DFT results

formula  symmetry  system  theory  remark  result
monoclinic HfO2  P21/c  vacancy of O, on the O site with 4 Hf neighbours at a mean 2.20 Å, net spin 0 μB at charge 0 and 1 μB at charge -1  DD-r²SCAN + one-dimensional multiphonon theory with HSE06 coupling  such values missed their lab check badly, and real capture can be far faster  direct multiphonon capture cross-section at 300 K (electron capture at charge 0) 1.2e-14 cm²
aqueous cleavage of the Si-Si bond of SiF-Si at a corner of a ten-atom cage cut from silicon and capped with H, as on a (111) face (a cluster model of silicon) by F⁻  -  explicit solvation by 3 further H2O, 1 mol dm⁻³ etchant, by an associative mechanism  ωB97M-V/SMD//B3LYP-D4  this method missed its lab check; rough, as its top isn't a saddle; B3LYP-D4 and ωB97M-V disagree, so the saddle may be misplaced  Gibbs energy barrier at 25 °C (largest rise from the reactants or any minimum reached first) 69.8 kJ/mol; log10 of the Eyring rate per bond in s⁻¹ (25 °C, 1 mol/L of etchant) 0.6; log10 of the second-order Eyring rate constant per bond in L mol⁻¹ s⁻¹ (25 °C, dilute limit) 0.6
the gas-phase dissociative ionization e⁻ + Mo(O)EtCl → MoOCl⁺ + C2H5 + 2 e⁻  -  -  B2GP-PLYP-D3(BJ)//ωB97X-D3(BJ)  not checked against measurements; a ground state's spin is unsure  thermochemical threshold energy at 0 K 10.94 eV
product complex of the gas-phase reaction Si(CH3)2(N(CH3)2)2 + B(OH)(OSiH3)2 → Si(CH3)2(N(CH3)2)(OB(OSiH3)2) + HN(CH3)2  -  singlet; second reactant: a molecular model of boron's hydroxyl; surface modeled: silica  ωB97M-V//ωB97X-D3(BJ)  not checked against measurements  enthalpy at 298 K relative to the separated reactants -125.7 kJ/mol
the gas-phase dissociative ionization e⁻ + HfCl(NMe2) → Hf(NMe2)⁺ + Cl + 2 e⁻  -  -  B2GP-PLYP-D3(BJ)//ωB97X-D3(BJ)  not checked against measurements; the spin-orbit correction may lower a closed shell slightly too much  thermochemical threshold energy at 0 K 11.10 eV
amorphous SiO2 of ordinary density, built by bond switching  -  reaction Si-O + H2O → Si-OH + H-O of one molecule with one Si-O bond, at one 1.63 Å bond picked for a low transition state, with the attacked Si bonded to 4 O, and the leaving O to 2 Si at an angle of 130° to the bond  PBE0-D3(BJ) on r²SCAN+rVV10 geometries  not checked against measurements; the glass is a bond-switching model  energy of the molecule beside the bond before it reacts (relative to the free gas and the empty glass) -0.22 eV
regular Hf-O bonding site near the all-amorphous interface of HfO₂ on SiO₂  -  2.1 Å into the amorphous HfO2 from interface 1, total charge 0, reaction: among the atoms of Hf-O + H2O, a step that breaks Hf-O, Hf-O, Hf-O and O-H and forms Hf-O, Hf-O, Hf-O, Hf-O, Hf-O and O-H  HSE06 hybrid DFT  one path at one site in one model; not checked against measurements  reaction energy (final less initial state) 1.50 eV
sapphire (Al₂O₃)  -  F-on-O substitution, q = 0, S = 1/2, approximately C2 symmetry  PBEsol on HSE06 geometries  this charge is never the stable one  net spin on all the Al atoms 0.48 electrons; net spin on all the F atoms 0.14 electrons; net spin on all the O atoms 0.38 electrons